Calculated properties

A-type lanthanum oxide, Y dopant on a La site next to interstitial O (Y_La–O_i), charge -2, on the O site with 4 La at 2.37 to 2.45 Å, atom: Y with 5 O at 2.21 to 2.33 Å, part of the defect
functional: HSE06 ΔSCF on r2SCAN geometries
remark: such values missed their lab check, which had only other elements
Y 3d core-level binding energy shift relative to substitutional Y on the La site in charge state 0: -0.60 eV

cubic Y2O3 (Ia-3), Ge on Y's site next to a vacancy of O, charge +3, on the Y site with 6 O at 2.25 to 2.33 Å, atom: Y with 5 O at 2.12 to 2.43 Å, 2.5 Å from the defect
functional: r2SCAN ΔSCF
remark: such values missed their lab check, which had only other elements
Y 3d XPS chemical shift vs. the equivalent site in the defect-free crystal: 1.16 eV
Y 3d core-level binding energy shift relative to the average over Y sites in the perfect crystal: 1.24 eV
initial-state component of the yttrium 3d XPS chemical shift, referenced to the same crystallographic site in the defect-free host: 1.22 eV
final-state term of the Y 3d CLS (referenced to the equivalent site in the defect-free bulk): -0.06 eV

aluminum nitride, Ti dopant on an Al site next to an Y dopant on an Al site (Ti_Al–Y_Al), charge +1, atom: Y with 5 N at 2.15 to 2.96 Å, part of the defect
functional: PBEsol ΔSCF on r2SCAN geometries
remark: such values missed their lab check, which had only other elements
Y 3d core-level binding energy shift relative to substitutional Y on the Al site in charge state 0: 0.62 eV

m-hafnium oxide, Y dopant on a Hf site next to a vacant O site (Y_Hf–Va_O), charge +1, on the O site with 3 Hf at 2.04 to 2.14 Å, atom: Y with 6 O at 2.15 to 2.30 Å, part of the defect
functional: PBEsol ΔSCF on r2SCAN geometries
remark: such values missed their lab check, which had only other elements
Y 3d core-level binding energy shift relative to substitutional Y on the Hf site in charge state -1: 0.87 eV

ordered Hf0.5Zr0.5O2 (Pc), N dopant on an O site next to an Y dopant on a Zr site (N_O–Y_Zr), polar orthorhombic phase, Hf and Zr in alternate (001) planes, charge 0, on the O site with 2 Hf at 2.04 to 2.13 Å and 1 Zr at 2.17 Å, atom: Y with 7 O at 2.16 to 2.99 Å and 1 N at 2.41 Å, part of the defect
functional: PBEsol ΔSCF on r2SCAN geometries
remark: such values missed their lab check, which had only other elements
Y 3d core-level binding energy shift relative to substitutional Y on the Hf site in charge state -1: 0.16 eV